Simulation summary

compound	symmetry	functional	calculated bandgap [eV]
ordered Ga0.5Al0.5Bi	#156	WC	0.0